alpha-Al2O3, H–Hf defect pair (H_{i}–Hf_{Al}), charge -1, spin 1/2, about C1 symmetry, nucleus: Al with 6 O at 1.84 to 2.00 Å, 3.45 Å from the atom with the most spin by r2SCAN on HSE06 geometries (remark: the isotropic part lacks core polarization) → ²⁷Al isotropic hyperfine coupling constant 15.0 MHz, ²⁷Al dipolar hyperfine coupling b (A_∥ = a_iso + 2b) 0.68 MHz
wurtzite AlN [P6_3mc], substitutional Li impurity at the Al site (LiAl), charge -1, spin 1/2, about C3v symmetry, nucleus: Al with 4 N at 1.82 to 1.92 Å, 3.77 Å from the atom with the most spin, mean of 6 alike by PBEsol on HSE06 geometries (remark: the isotropic part lacks core polarization) → ²⁷Al isotropic hyperfine coupling constant -2.73 MHz, ²⁷Al dipolar hyperfine coupling b (A_∥ = a_iso + 2b) 0.25 MHz